Simulation summary

According to r²SCAN molecular dynamics, the recoil ejection of Cl from the surface of bare buckled-dimer Si(100)-p(2×2) + Cl (8.5 nm⁻²) (kick along the outward normal to the Cl atom, which has 1 Cl-Si bond to the surface and is outermost, 1.18 nm² cell at 0 K, one trajectory after a recoil of 4.509 eV, the departing fragment being the kicked atoms with any ligands that hung on them, less any that have broken away) (remark: may be off, as the trajectory didn't conserve energy well) has a restoring force on the departing fragment at 306.46 fs of 2.09 eV/Å.
According to r²SCAN molecular dynamics, the recoil ejection of Si(OH) from the surface of amorphous SiO2 slab bearing 1.4 free OH groups per square nanometer (kick along the outward normal to the group Si(OH) as a whole, which has 3 Si-O bonds to the surface and whose Si lies 1.05 Å below the highest atom, 1.45 nm² cell at 0 K, one trajectory after a recoil of 20.29 eV, the departing fragment being the kicked atoms with any ligands that hung on them, less any that have broken away) (remark: a learned potential made the glass) has a restoring force on the departing fragment at 90.88 fs of -0.59 eV/Å and a restoring force on the departing fragment at 126.61 fs of 1.83 eV/Å.
At the r²SCAN molecular dynamics level, the recoil ejection of WO from the surface of tungsten (110) (clean starting surface, added oxygen coverage 1.2 nm⁻²) (kick along the outward normal to the group WO as a whole with ligands that it shared with its neighbours, which has 10 W-W and 2 O-W bonds to the surface and whose W lies 1.16 Å below the highest atom, 0.85 nm² cell at 0 K, one trajectory after a recoil of 11.56 eV, the departing fragment being the kicked atoms with any ligands that hung on them, less any that have broken away) shows a restoring force on the departing fragment at 16.13 fs of 4.86 eV/Å, a restoring force on the departing fragment at 33.46 fs of 4.06 eV/Å, a restoring force on the departing fragment at 54.46 fs of 4.88 eV/Å, a restoring force on the departing fragment at 78.46 fs of 0.29 eV/Å, a restoring force on the departing fragment at 105.46 fs of 3.76 eV/Å and a restoring force on the departing fragment at 138.46 fs of 3.07 eV/Å.
According to r²SCAN molecular dynamics, the recoil ejection of HfF from the surface of non-crystalline HfO2 with F, in reconstructed form (kick along the outward normal to the group HfF as a whole with ligands that it shared with its neighbours, which has 4 Hf-O, 2 Hf-F and 1 F-Hf bonds to the surface and whose Hf lies 3.49 Å below the highest atom, 1.19 nm² cell at 0 K, one trajectory after a recoil of 26.12 eV, the departing fragment being the kicked atoms with any ligands that hung on them, less any that have broken away) (remark: a learned potential made the glass) has a restoring force on the departing fragment at 97.76 fs of 0.85 eV/Å, a restoring force on the departing fragment at 117.91 fs of 0.45 eV/Å, a restoring force on the departing fragment at 138.57 fs of 0.78 eV/Å, a restoring force on the departing fragment at 159.58 fs of 0.24 eV/Å, a restoring force on the departing fragment at 180.8 fs of 2.37 eV/Å and a restoring force on the departing fragment at 204.5 fs of 1.40 eV/Å.